First-principles data

| formula | space group | system | functional | remark | result |
|---|---|---|---|---|---|
| tetragonal Ta4N3 | I4/mmm | copper interstitial defect (Cu_i), NaCl-derived structure with ordered structural vacancies | r2SCAN | - | q_Bader(Cu) -1.25 e; atomic magnetic moment of copper 0 μ_B; defect relaxation volume 11.3 Å³; closest Cu-Ta contact 2.30 angstrom |
| substitutional Sc at the Al site 4.3 Å below the Al/Rh-terminated RhAl(110) surface | - | - | r²SCAN+rVV10 on rescaled rev-vdW-DF2 geometries | the same calculation in rev-vdW-DF2 missed its lab check on pure metals | energy to replace one aluminum atom with scandium using the elemental solids as reservoirs 0.24 eV |
| reaction of H3O⁺(aq) with the Sc2O3 model cluster Sc(OH)F(H2O)-OSc(OH)2(H2O) that hydrolyzes the Sc–O bond | - | 3 additional explicit water molecules, 1 M etchant, hydrolysis | r²SCAN-D4/SMD//B3LYP-D4 | this method missed its lab check; includes the metal's uptake of water; the metal may hold too few waters; forms with a further bridge, which can be much lower, were left out | G(reactant complex) − G(separated reactants) at 25 °C -121.0 kJ/mol; ΔG_TS relative to the free reactants for Sc–O bond scission at 25 °C -80.9 kJ/mol; product-complex free energy at 25 °C, referenced to the free reactants -91.0 kJ/mol |
| gas-phase protolysis Co(tmeda)Cl2 + HN(CH3)2 → Co(N(CH3)2)(tmeda)Cl + HCl | - | tmeda: tetramethylethylenediamine | collision-limit rate theory on ωB97M-V//ωB97X-D3(BJ) | this method missed its lab check on rates; no saddle was found, and the real rate may be far lower | common logarithm of an upper bound on the second-order rate coefficient in cm³ molecule⁻¹ s⁻¹ at 100 °C in the infinite-pressure limit -29.3; common logarithm of an upper bound on the second-order rate coefficient in cm³ molecule⁻¹ s⁻¹ at 200 °C in the infinite-pressure limit -25.4; common logarithm of an upper bound on the second-order rate coefficient in cm³ molecule⁻¹ s⁻¹ at 300 °C in the infinite-pressure limit -22.7; common logarithm of an upper bound on the second-order rate coefficient in cm³ molecule⁻¹ s⁻¹ at 400 °C in the infinite-pressure limit -20.9 |
| H interstitial in amorphous In-Sn-Zn-O (In:Sn:Zn = 4:1:1) | - | mean of the values at the individual sites | DD-PBE0 | a learned potential made the glass; not checked against measurements; in r2SCAN it would probably ionise first at some sites; a larger cell would probably lower r2SCAN's barrier at some sites | lowest barrier for a single H hop between metal atoms, charge state -1 0.76 eV |
| Pd2Al3 | P-3m1 | free-standing 0.58 nm diameter [2-1-10] nanowire, 7 atoms per repeat, as Al4Pd3 | r2SCAN | this method missed its lab check on elements' work functions | work function Φ 4.28 eV |
| beta-gallia | - | antimony substitutional on gallium (Sb_Ga), charge +1, spin 1/2, on the Ga site with 6 O at a mean 2.00 Å, about Cs symmetry, nucleus: Sb with 6 O at 2.05 to 2.17 Å, part of the defect and with the most spin | DD-PBE0 on HSE06 geometries | this charge is never the stable one; the isotropic part lacks core polarization | isotropic ¹²¹Sb hyperfine coupling constant 17178 MHz; anisotropic HFCC A_dip(¹²¹Sb) (with A∥ = A_iso + 2A_dip) 8.48 MHz |
| gaseous WCl | - | name: tungsten monochloride | G0W0@ωB97X-D3(BJ)//ωB97X-D3(BJ) | not checked against measurements | electron binding energy of occupied level 1, numbered downward from the highest with degenerate levels taken together 8.2 eV; electron binding energy of occupied level 2, numbered downward from the highest with degenerate levels taken together 8.6 eV; electron binding energy of occupied level 3, numbered downward from the highest with degenerate levels taken together 9.0 eV; electron binding energy of occupied level 4, numbered downward from the highest with degenerate levels taken together 11.4 eV; electron binding energy of occupied level 5, numbered downward from the highest with degenerate levels taken together 11.9 eV; electron binding energy of occupied level 6, numbered downward from the highest with degenerate levels taken together 12.5 eV |
| Pd in place of one Rh atom 4.5 Å below the stepped Rh(211) surface | - | - | rev-vdW-DF2 | this method missed its lab check on pure metals | energy to replace one rhodium atom with palladium using the elemental solids as reservoirs 0.30 eV |
| Er-substituted polar orthorhombic HfO2 with Er on 6.25% of cation sites and 1.56% of the O sites vacant to compensate it | - | on a (001) polar-phase template at 0% epitaxial strain, in its own energetically favored orientation, one Hf30Er2O63 quasirandom configuration | r²SCAN+rVV10 | - | Bader charge of Er (average) 2.20 e; Bader charge of Hf (average) 2.73 e; Bader charge of O (average) -1.37 e |
| reaction Ir(C2H4)2(acac)* → Ir(C2H4)2* + acac* on Ir(111) precovered with 11.2 Al per nm² | - | 1.61 nm² cell, acac: acetylacetonate | RPBE//rev-vdW-DF2 | the surface itself rearranges; an adsorbed state may be short-lived; the search may have missed a lower arrangement of the layer; DFT didn't follow the whole path | E_TS − E_IS, with the adsorbed reactant as initial state 0.22 eV |
| rearranged fluorinated h-La2O3(0001) (with F) plus 1.7 nm⁻² of adsorbed HF | - | 1.20 nm² surface cell | r²SCAN+rVV10 | a rebuilt layer, which a real surface needn't reach; from a provisional projection | average F-La ICOHP for added F bonded to 4 La (at least one of them more than 0.6 Å above the F) -2.21 eV; average ICOBI(F–La) (added F bound to 4 La, one or more of which sit over 0.6 Å above it) 0.24 |
| a-SiO2 with 2.1 OSiMe3/nm² and 2.1 OH/nm² | - | surface O atom (bonded to H and Si, and to Hf of the adsorbate; 3.3 Å below the adsorbate-free surface's top heavy atom; one of 2 alike) beside intact adsorbed HfF4, θ = 0.69 nm⁻² | r²SCAN ΔSCF on r²SCAN+rVV10 geometries | its lab check passed, but had no case like this; one small patch, and a learned potential made the glass; the surface is metastable, as it has a lower form | O 1s binding energy (referenced to the vacuum level of the adsorbate-free surface, calibrated to one measured line) 538.62 eV; XPS chemical shift of O 1s from the substrate component 1.04 eV; O 1s core-level shift excluding final-state screening, relative to the same line of the substrate 0.66 eV; O 1s core-level shift from the substrate line (final-state part only) 0.38 eV |
| Cl diffusion along the coincidence interface of Cu(111) with Ta-terminated trigonal Ta2N(0001) | - | matched at 13:9 surface cells, rotated by 13.9°, Ta2N strained by -1.2% and -1.2% | PBEsol | the same calculation in r2SCAN missed its lab check; an idealized interface | diffusion barrier of the Cl_CuV_Cu pair along [-101] 1.86 eV; diffusion barrier of the Cl_CuV_Cu pair along [1-21] 1.86 eV |
| the Σ13 (431)[-111] symmetric tilt grain boundary in bcc Mo | - | pulled along its normal at 0 K with the lateral lattice held, 40-site bicrystal 2.7 Å across at its narrowest with boundaries 13 Å apart, 450 eV cutoff | RPBE | not checked against measurements; usually a few % past an instability | highest normal stress reached in ideal tensile deformation 26.5 GPa |
| a-InGaZnO4 with 6.9 surface OH sites per nm² | - | band of the antisymmetric C-H stretch of CH3 bonded to C (6 modes per cell) at the reacting site before the step O-SiH2(NHtBu)* + H2O → O-SiH2(OH)* + tBuNH2 (earlier: SiH2(NHtBu)2 binds at O-H and loses NHtBu as tBuNH2), cell area 1.2 nm² | r²SCAN+rVV10 | one small patch, and a learned potential made the glass | average length of the stretching bonds 1.094 angstrom; Cartesian force constant of the bonded pair projected onto the bond axis 29.6 eV/Å² |